[BEEF-vdW] Ti₆NO (P3̄1c, No. 163) (remark: doubtful: it includes the strain energy of another functional's geometry): ΔE_f = -1.15 eV/atom
[r2SCAN] Ta₃Mo₃CN₅ (P2, No. 3): mean interatomic distance between nitrogen and its 6 nearest neighbouring atoms = 2.205 Å, mean interatomic distance between carbon and its 6 nearest neighbouring atoms = 2.206 Å
[MACE-MPA-0 (machine-learned potential)] Sr₃BiS₄ (I4/mmm, No. 139): average volume per atom = 27.0 Å^3/atom
[HSE12s] CaLaAgTe₃ (P2₁/m, No. 11): theoretical smallest direct gap = 1.316 eV
[r2SCAN] Au₅Ag₄Al(110) surface (P4/mmm, No. 123), 4.2 Å thick: electron work function = 4.69 eV
[N12] Pt2Ni (I4/mmm): N(E) within ~0.2 eV of E_F = 1.388 states/eV per atom, mean Fermi speed = 3.574 10⁵ m/s, spin polarisation near the Fermi level = -37.70 %, largest local magnetic moment (spin contribution) = 0.739 Bohr magnetons
[PBEsol] Ca₂Zn₄Ga₃Si (P4̄m2, No. 115), Al_{Zn} (site 3 of 3), 1/12 substitution: N(E) within ~0.4 eV of E_F = 0.299 states/eV per atom
[MACE-MPA-0 (machine-learned potential)] NbS (P3m1), Zn substituting for Nb, 1 in 18: substitution energy E_sub = 1.65 eV
[LDA+U] Fe₅O₈(100) surface (C2/m, No. 12), 9.5 Å thick: N(E) within ~0.2 eV of E_F = 0.271 states/eV per atom, spin polarisation near the Fermi level = 82.67 %, largest local magnetic moment (spin contribution) = 4.138 Bohr magnetons
[HSE06] InGa₃AsSb₃(112̄0) surface (R3m, No. 160), 8.6 Å thick: electron affinity χ = 3.70 eV
[r2SCAN] PdInPb (Ima2, No. 46): mean interatomic distance between lead and its 15 nearest neighbouring atoms = 3.354 Å
[HSE06] Ca₃PBr₃ (Pm3̄m, No. 221), Cu_{Ca}, 4.76% Cu substitution: theoretical largest gap near E_F = 1.699 eV, theoretical HOMO-LUMO gap = 0.798 eV, total spin moment m_s of the cell = 1 Bohr magnetons, largest local magnetic moment (spin contribution) = 0.622 Bohr magnetons
[HSE06] Pb₇S₃Se₄ (Cm, No. 8), neutral Pbᵢ, vs. pure elements, 42 atoms/cell (remark: doubtful: it includes the strain energy of another functional's geometry): formation energy = 2.79 eV
[PBEsol] hexagonal cobalt(II) sulfide(101̄0) surface, 8.6 Å thick: theoretical VBM–CBM gap = 0.00 eV
[HSE06] TiNiSi₄ (C2/m, No. 12), neutral Ti_{Ni}, vs. pure elements, 36 atoms/cell (remark: doubtful: it includes the strain energy of another functional's geometry): formation energy = 2.12 eV
[r²SCAN+D3(BJ)] YHBrI (R3m), sheet, 1 layer: ΔE_f = -1.70 eV/atom